Simulation summary

At the a photovoltaic cell's simulation (drift-diffusion, with HSE06's gap and AMSET on r2SCAN's bands) level, BeGeAsP (Cc) shows a PCE under a 520 nm laser of 17.0 %, a fill factor (FF) under a 520 nm laser of 66 %, a short-circuit responsivity under a 520 nm laser of 336 mA/W and a Voc (520 nm laser) of 0.76 V.
At the a photovoltaic cell's simulation (drift-diffusion, with HSE06's gap and AMSET on r2SCAN's bands) level, GeSi₇ (P4̄3m, #215) shows a PCE under a 520 nm laser of 8.6 %, a fill factor (FF) under a 520 nm laser of 64 %, a short-circuit responsivity under a 520 nm laser of 360 mA/W and a Voc (520 nm laser) of 0.37 V.
According to a photovoltaic cell's simulation (drift-diffusion, with HSE06's gap and AMSET on r2SCAN's bands), Pt₂SeS (P4̄m2, #115) has a PCE under a 520 nm laser of 30.5 %, a fill factor (FF) under a 520 nm laser of 82 %, a short-circuit responsivity under a 520 nm laser of 414 mA/W and a Voc (520 nm laser) of 0.90 V.